With r2SCAN+rVV10, we obtain for Cu(O<sub>2</sub>)F (C222<sub>1</sub>) (T = 600 K) a median speed (heat carriers along the worst direction) of 1.6 km/s and a median lifetime (heat carriers along the worst direction) of 3.2 ps.
With r2SCAN + spin-orbit coupling, we obtain for holes in Se (C222<sub>1</sub>) a Seebeck coefficient at 300 K (doping 1e+18 per cm³) of 545 μV/K, a Seebeck coefficient at 300 K (doping 1e+19 per cm³) of 352 μV/K, a Seebeck coefficient at 300 K (doping 1e+20 per cm³) of 198 μV/K and a Seebeck coefficient at 300 K (doping 1e+21 per cm³) of 95 μV/K.
Calculations on Ba<sub>2</sub>CaCuGa<sub>2</sub>F<sub>14</sub> (C2/c) with r2SCAN yield a vibrational free energy (50 K) of 48 meV/atom, a vibrational free energy (100 K) of 46 meV/atom, a vibrational free energy (200 K) of 33 meV/atom, a vibrational free energy (298 K) of 10 meV/atom, a vibrational free energy (600 K) of -97 meV/atom and a vibrational free energy (1000 K) of -298 meV/atom.
Calculations on the barium copper oxide Ba<sub>4</sub>Cu<sub>2</sub>O<sub>7</sub> (P2<sub>1</sub>/c) with r2SCAN yield a rms displacement along one axis at 298 K (Ba) of 0.082 Å, a rms displacement along one axis at 298 K (Cu) of 0.073 Å and a rms displacement along one axis at 298 K (O) of 0.095 Å.
With r2SCAN+rVV10 and r2SCAN, we obtain for C2H5KN3O3PS2 (P-1) an electron Frohlich coupling of 6.65, a hole Frohlich coupling of 7.74 and a mean longitudinal polar phonon of 48 meV.
Calculations on 1T-CoTe<sub>2</sub> with r2SCAN yield a phonon-limited resistivity at 300 K of 27.0 μΩ cm.
With r2SCAN + spin-orbit coupling, we obtain for holes in NaP15 (P-1) a Seebeck coefficient at 900 K (doping 1e+18 per cm³) of 755 μV/K, a Seebeck coefficient at 900 K (doping 1e+19 per cm³) of 563 μV/K, a Seebeck coefficient at 900 K (doping 1e+20 per cm³) of 365 μV/K and a Seebeck coefficient at 900 K (doping 1e+21 per cm³) of 168 μV/K.
Calculations on the strontium gallium aluminum sulfide SrGaAlS<sub>4</sub> (P4/nbm) (T = 600 K) with r2SCAN yield a median free path (heat carriers) of 7.8 nm, a median speed (heat carriers) of 2.6 km/s and a median lifetime (heat carriers) of 2.4 ps.
Calculations on In<sub>2</sub>SnTeO<sub>8</sub> (Cmmm) (T = 300 K) with r2SCAN yield a frequency below which heat is carried (50%) of 82 cm-1 and a frequency below which heat is carried (90%) of 201 cm-1.
Calculations on Ba<sub>2</sub>Zn<sub>2</sub>SbAsF<sub>2</sub> (P4mm) (T = 300 K) with r2SCAN (remark: These force constants put the top of the spectrum at 286 cm⁻¹, where frozen waves give 309, so the fit is doubtful) yield a frequency below which heat is carried in 100 nm grains (50%) of 53 cm-1 and a frequency below which heat is carried in 100 nm grains (90%) of 117 cm-1.
Calculations on holes in orthorhombic PdSe<sub>2</sub> with r2SCAN + spin-orbit coupling (remark: The undoped crystal's own electrons and holes change the coefficient by 10 μV/K or more up to 10²⁰ per cm³ at 300 K, up to 10²⁰ at 600 K and up to 10²⁰ at 900 K, and the second set's often at heavier doping and lower temperature too. Those values, of which some even have their sign reversed, hang on the overlap, and on giving electrons and holes the same relaxation time. r2SCAN can close a real gap. HSE06 gives these bands a gap of 0.57 eV) yield a highest power factor over relaxation time (300 K) of 5.7 ×10¹⁰ W/(m K² s), a highest power factor over relaxation time (600 K) of 13 ×10¹⁰ W/(m K² s) and a highest power factor over relaxation time (900 K) of 20 ×10¹⁰ W/(m K² s).
With HSE06 + spin-orbit coupling, we obtain for electrons in the conduction band of CdSnSbAs (Cc) a Seebeck coefficient at 600 K (doping 1e+18 per cm³) of -116 μV/K and a Seebeck coefficient at 600 K (doping 1e+19 per cm³) of -66 μV/K.
With r2SCAN + spin-orbit coupling, we obtain for electrons in Sn6SiO8 (P63mc) a Seebeck coefficient at 600 K (doping 1e+18 per cm³) of -600 μV/K, a Seebeck coefficient at 600 K (doping 1e+19 per cm³) of -403 μV/K, a Seebeck coefficient at 600 K (doping 1e+20 per cm³) of -214 μV/K and a Seebeck coefficient at 600 K (doping 1e+21 per cm³) of -50 μV/K.
Calculations on holes in Zn2PN3 (Cmc21) with r2SCAN + spin-orbit coupling yield a Seebeck coefficient at 300 K (doping 1e+18 per cm³) of 560 μV/K, a Seebeck coefficient at 300 K (doping 1e+19 per cm³) of 364 μV/K, a Seebeck coefficient at 300 K (doping 1e+20 per cm³) of 186 μV/K and a Seebeck coefficient at 300 K (doping 1e+21 per cm³) of 95 μV/K.
Calculations on the copper zinc tin sulfide Cu<sub>2</sub>ZnSnS<sub>4</sub> (P-42c) with r2SCAN yield an electron Frohlich coupling of 0.156, an electron polaron binding of 5.5 meV, an electron polaron mass of 0.12 m_e, a hole Frohlich coupling of 0.352, a hole polaron binding of 13 meV and a mean longitudinal polar phonon of 36 meV.
With r2SCAN+rVV10, we obtain for the potassium holmium copper selenide KHo<sub>2</sub>CuSe<sub>4</sub> (Cmcm) (T = 600 K) a median free path (heat carriers) of 14 nm, a median speed (heat carriers) of 1.8 km/s and a median lifetime (heat carriers) of 7.0 ps.
With r2SCAN, we obtain for ordered In<sub>0.5</sub>Al<sub>0.5</sub>Sb (I-42d) a band edge's slope at 300 K (valence edge at a fixed lattice) of 0.15 meV/K, a band edge's zero point shift (valence edge at a fixed lattice) of 17 meV and a band edge's shift at 300 K (valence edge at a fixed lattice) of 52 meV.
With r2SCAN+U, we obtain for α-CoV2O6 (C2/m) (at 600 K) a median free path (heat carriers) of 2.0 nm, a median speed (heat carriers) of 3.3 km/s and a median lifetime (heat carriers) of 0.66 ps.
Calculations on CoSbTe (Pmn2<sub>1</sub>) with PBEsol + spin-orbit coupling yield a resistivity at 300 K (a) of 21 μΩ cm, a resistivity at 300 K (b) of 31 μΩ cm and a resistivity at 300 K (c) of 24 μΩ cm.
Calculations on Cu(NO<sub>3</sub>)<sub>2</sub> (P-1) (T = 300 K) with r2SCAN+rVV10 yield a cubic forces at classical thermal displacements percent of harmonic of 13, a four phonon percent of heat carrying phonons scattering of 18 and a tunnelling percent of conductivity of 6.
With HSE06, we obtain for half-Heusler HoPtSb a undoped Seebeck coefficient with scattering by density of states (600 K) of -315 μV/K and a undoped Seebeck coefficient with scattering by density of states (900 K) of 4 μV/K.
With r2SCAN+rVV10, we obtain for SnGeO<sub>3</sub> (R-3) a percent change of axes for 1 percent of volume (a) of 0.06 and a percent change of axes for 1 percent of volume (c) of 0.89.
Calculations on holes in Mg2ZnP2 (P3m1) with r2SCAN + spin-orbit coupling yield a highest power factor over relaxation time (with a coefficient of at least 100 microvolt per K, 300 K) of 8.1 ×10¹⁰ W/(m K² s).
With r2SCAN+rVV10 and r2SCAN, we obtain for the zinc beryllium telluride ZnBeTe<sub>2</sub> (I-42d) a mean longitudinal polar phonon of 33 meV.